Ni4GeSi3 (space group Pm) (ε_biax = +1.6% in the (001) plane) was studied in GFN1-xTB (tight binding) (remark: doubtful: it relaxed to a cell whose proportions differ from the given one's by over 8%), where its volume per atom equals 14.0 Å³/atom.